* Ga4GeSb2Te (I-4): DFT (r2SCAN) energy of formation -0.23 eV per atom
* Zr₆ON₂ (Pnnm): DFT (r2SCAN) adsorption energy of H by r2SCAN -1.434 eV
* Zr₇O₈N₄ (P1), interstitial Se: DFT (r2SCAN) volume that one added Se atom takes up 19.4 Å³, change of the cell's net moment with one Se atom added 0.00 μB
* CaZn3O4 (Pm-3m): DFT (r2SCAN) volume 10.8 Å³ per atom
* Au₆MgSc₅ (Immm), (100)-oriented surface: r2SCAN+rVV10 work function 3.82 eV
* OsIrAl2 (Fm-3m), (311) surface: DFT (r2SCAN) surface energy 2.99 J/m²
* Y4CdS2 (Cmcm): DFT (r2SCAN) shear modulus 36 GPa, Young's modulus 92 GPa
* AlGa₂AsTe₃ (Cm): DFT (r2SCAN) energy of formation -0.43 eV per atom
* Mo4N3 (I4/mmm): DFT (r2SCAN) volume 11.0 Å³ per atom
* ordered ZnTe₀.₁₂₅Se₀.₈₇₅ (F4̄3m): the study of doping limits (r2SCAN, against HSE06's band edges) n-type doping limit below the conduction-band bottom -0.19 eV, p-type doping limit above the valence-band top -0.33 eV, lower doping limit -0.33 eV
* Sn₂Ni₄Ca (I4/mcm), (101)-oriented surface, spin polarization neglected: DFT (r2SCAN) work function 3.95 eV
* Rh₃Ni₃MgP₄ (P6̄m2), (0001)-oriented surface: DFT (r2SCAN) (remark: on the MgRh3P side of (0001), next to Rh) barrier to splitting gaseous CH4 in r2SCAN 0.848 eV, barrier to splitting adsorbed CH4 in r2SCAN 1.03 eV, transition-state energy for splitting CH4 in r2SCAN 0.85 eV